barium yttrium oxide (Ba3Y4O9) (R3, no. 146); r2SCAN meta-GGA; volume 17.0 Å³/atom
thorium nickel germanide (ThNiGe) (P63mc, no. 186); GGA-PBE; volume 20.2 Å³/atom